MnPtSb [F-43m], (110) surface, 8.8 Å film | DFT-PBE | surface energy: 1.0 J/m²
Pt2HfS6 [P-31m, no. 162] | PBE+D3(BJ) | formation energy: -0.8 eV per atom
ordered In0.5Al0.5N [P3m1, no. 156], Ga incorporated on the In sublattice (site 3 of 3), 1/9 substitution | HSE06@PBE | computed widest gap near the Fermi level: 1.676 eV | computed gap between filled and empty levels: 1.676 eV [experiment: In0.5Al0.5N (alloy, wurtzite, P63mc): optical gap 2.56 eV (film, sputtered on sapphire, degenerate n-type 10^20-10^21 cm-3, Burstein-Moss shifted)]
Sc3In2N5 [Immm], neutral Sc-on-In antisite, 30-atom cell, from the pure elements | DFT (LDA) (remark: doubtful: it includes the strain energy of another functional's geometry) | formation energy: -4.8 eV